Simulation summary

r2SCAN meta-GGA predicts that the Pb_{Mg} defect in MgRu2Ge2 [I4/mmm, #139] (1 in 5) has a substitution energy E_sub of 1.37 eV.